First-principles data

Q: What does r²SCAN give for Cs6K7 in P63/mmc?
A: The atomic volume is 98 Å³ per atom.

Task: estimate the r²SCAN result for ZrRu5Al4 in P4/mmm.
Answer: atomic volume 14 Å³ per atom